Computed values

Sc<sub>2</sub>Co<sub>9</sub>Ga in P4/mmm; SCAN+rVV10; magnetic moment: 1.0 μB/atom
FeI3 in P63/mcm, on the lattice of RuI3; r²SCAN+rVV10; magnetic moment: 1.2 μB/atom